First-principles data

LaCu4Al6 (Pbam) by r²SCAN => density 5.14 g/cm^3, E_compound − E_competing phases 126 meV atom⁻¹, E_coh 3.99 eV per atom, D(EF) 0.24 per eV per atom
B1 Cd3 O7 P1 (Pna2_1) by r²SCAN => density 5.45 g/cm^3, E_compound − E_competing phases -12 meV atom⁻¹, E_coh 4.72 eV per atom
Be8 Mo1 P16 Si3 Sn4 (I-4) by HSEsol => density 3.52 g/cm^3, E_compound − E_competing phases 106 meV atom⁻¹
pyrochlore Tb2Sn2O7 by r²SCAN => density 7.84 g/cm^3, E_compound − E_competing phases -82 meV atom⁻¹